Q: What does DD-PBE0 on HSE06 geometries give for Cu on Zr's site in monoclinic ZrO2 in P21/c (charge 0, spin 1/2, about C1 symmetry, nucleus: Zr with 7 O at 2.08 to 2.18 Å, 2.08 Å from the atom with the most spin) (remark: hardly checked against measurements for such a metal; the isotropic part lacks core polarization)?
A: The anisotropic component (A∥ − A_iso)/2 of the ⁹¹Zr hyperfine tensor is -0.46 MHz.